Simulation summary

[r²SCAN+rVV10] SiO₂ in the amorphous state, one H2O molecule, one amorphous cell, at its Si8O8 ring bottleneck, nearest atom 2.16 Å from the center in the gas-free matrix, minimum penetrant–matrix distance H–O 2.00 Å (remark: this method missed its lab check on average over such films; a learned potential made the glass): overall permeation barrier along the optimal minimum-energy path (MEP) through the glass, referenced to the isolated gas species = 0.11 eV, activation energy for diffusion, from the most stable site to the top of the easiest path through the glass = 0.65 eV, ΔE_ZPE for the barrier to permeation = 0.10 eV
[PBEsol (partly with r²SCAN force constants) + T-matrix and Boltzmann transport] wurtzite AlN (P6₃mc), potassium on the aluminum site, charge state -2, free-carrier scattering neglected, defect concentration 1 × 10²⁰ cm⁻³ (remark: the same calculation in r2SCAN missed its lab check on dopants that give free carriers; the defect's scattering is probably a little low): mean phonon-defect scattering rate τ⁻¹ at a frequency of 2 THz = 2.8 ns⁻¹, mean phonon-defect scattering rate τ⁻¹ at a frequency of 3 THz = 63 ns⁻¹, mean phonon-defect scattering rate τ⁻¹ at a frequency of 4 THz = 350 ns⁻¹, mean phonon-defect scattering rate τ⁻¹ at a frequency of 6 THz = 120 ns⁻¹, mean phonon-defect scattering rate τ⁻¹ at a frequency of 8 THz = 130 ns⁻¹, mean phonon-defect scattering rate τ⁻¹ at a frequency of 12 THz = 130 ns⁻¹
[optB88-vdW//rev-vdW-DF2] the reaction 2/3 Ru3(CO)12(g) + 9 SiH2Cl2(g) → Ru2Si3(s) + 6 SiHCl3(g) + 8 CO(g) + 6 H2(g) (remark: this method missed its lab check, putting depositions too far uphill): reaction energy without zero-point or thermal corrections = 3.07 eV, ΔG at 200 °C with each gas at 1 bar = -3.74 eV, ΔG at 300 °C with each gas at 1 bar = -5.00 eV, ΔG at 400 °C with each gas at 1 bar = -6.27 eV
[harmonic transition-state theory on RPBE//rev-vdW-DF2] the reaction Al(CH3CH(CH2)CH3)(acac)* → Al(acac)* + CH3CH(CH2)CH3* on Al/Ni-terminated NiAl(110), acac: acetylacetonate: log10 of the forward rate coefficient in s⁻¹ at 200 °C = 5.5, log10 of the forward rate coefficient in s⁻¹ at 300 °C = 6.7, log10 of the forward rate coefficient in s⁻¹ at 400 °C = 7.7, log10 of the site-normalized backward rate constant in s⁻¹ at unit coverages, 300 °C = 11.2